We ran r²SCAN on Mo-doped Σ5 (310)[001] symmetric tilt grain boundary of bcc W (one solute atom per 0.79 nm²) (remark: only its sign was checked against measurements) and found that its Rice-Wang change in the work of separation per solute atom (negative if embrittling) (solute at its most stable site on either fracture surface) is -0.33 eV and its change in the work of separation per area (solute at its most stable site on either fracture surface) is -0.07 J/m². We ran r²SCAN on an O atom (bonded to 2 In and 2 Zn; 4.00 Å from the defect) at two interstitial H from a split H2 (charge 0; as one H on metal and a hydroxyl; the metals nearest to either H are Zn at 1.6 Å, Zn at 1.9 Å, Ga at 2.3 Å, Zn at 2.5 Å and In at 2.7 Å) in amorphous In-Ga-Zn oxide (In:Ga:Zn = 3:1:2) (remark: such values missed their lab check; a learned potential made the glass; includes a lasting rearrangement of the glass) and found that its quadrupole coupling C_Q of ¹⁷O is 2.09 MHz and its field-gradient asymmetry η is 0.17. We ran r²SCAN+rVV10 on the reaction Ti(tfac)4* + 4 H* (on O) → Ti vacancy holding 4 H + Ti(tfac)4(g) (tfac = trifluoroacetylacetonate) at a top Ti atom (originally bonded to 5 O) on clean rutile TiO2(110) surface (1.15 nm² cell) (remark: not checked against measurements; crowded by its periodic images; sensitive to the slab's thickness) and found that its desorption energy of the etch product is 3.05 eV. We ran PBEsol ΔSCF on r²SCAN geometries on B on the Si site adjacent to a C antisite on the Si site in 4H-SiC [P6_3mc] (4H polytype, charge +1, on the Si site with 4 C at 1.88 to 1.89 Å, atom: B with 3 C at 1.63 Å, part of the defect) (remark: such values missed their lab check, which had only other elements) and found that its core-level B 1s binding-energy shift (relative to B on Si's site at charge -1) is 1.01 eV. When a recoiling Ga atom in GaP [F-43m] (bonded to 4 P, 144-atom cell at 0 K, kicked about 3° off [100], 53° from pointing at a bonded neighbour, on a line that passes 1.8 Å from the P atom 4.2 Å ahead, one trajectory after a recoil of 18.8 eV) is calculated with r²SCAN (remark: not checked against measurements), the potential energy over the perfect crystal's (at the trajectory's highest frame) is 13.94 eV. When an In atom (bonded to 5 O; to 6 O without the defect; 3.85 Å from the defect) at an O vacancy holding two H (charge +2; as one H on metal and a hydroxyl; the missing O was bonded to 3 In and 1 Ga; nearest metals Ga at 1.8 Å, In at 2.2 Å, In at 2.5 Å, In at 2.8 Å and In at 3.6 Å) in amorphous mixed oxide of indium, gallium and zinc in the atomic proportions 10:1:1 is calculated with HSE06 on r²SCAN geometries (remark: such values missed their lab check, which had only other elements; a learned potential made the glass; includes a lasting rearrangement of the glass; the sign means little, as η is near 1), the quadrupole coupling C_Q of ¹¹⁵In is 265 MHz. When an O vacancy near the interface of monoclinic HfO2(001) on amorphous SiO2 (2.2 Å into the amorphous SiO2 from interface 1, total charge 0, reaction: among the atoms of Si-Si + NH3, a step that breaks Si-Si and N-H and forms Hf-O, Hf-N, Hf-O, Si-O and Si-H) is calculated with HISS (remark: one path at one site in one model; not checked against measurements), the energy of the initial state relative to the neutral site alone and NH3 in the gas is -0.30 eV and the energy of the final state relative to the neutral site alone and NH3 in the gas is -2.88 eV. When initially bare (110)-oriented rutile SnO2 after a surface uptake of 7.0 × 10¹⁴ HF/cm² (1.29 nm² cell) is calculated with r²SCAN+rVV10 (remark: sensitive to the slab's thickness), the shift of the vacuum level from the unmodified surface (against the potential deep in the slab) is 0.45 eV.